Computed values

HfZrTiPd4P4 [Pm] was studied in r2SCAN, where its bulk modulus K equals 153 GPa.
h-BN [P63/mmc] was studied in r2SCAN+rVV10, where its bulk modulus K equals 144 GPa. As measured, it has a bulk modulus of 36.5 GPa (hexagonal).